Calculated properties

We ran a mean-field microkinetic model on rev-vdW-DF2 (worse than guessing on published processes) on thermal ALD of iridium on Ir(111) from (ethylcyclopentadienyl)(1,5-cyclooctadiene)iridium with consecutive O2 and NH3 pulses (doses: 10 Pa for 2 s then 100 Pa for 10 s then 100 Pa for 10 s, with 5 s purges, cod: 1,5-cyclooctadiene) (remark: this model missed its lab check; the model has no sink for the precursor's carbon, so any that stays limits growth; self-limited growth) and found that its net Ir deposition per ALD cycle at 300 °C is 0.20 atoms/nm².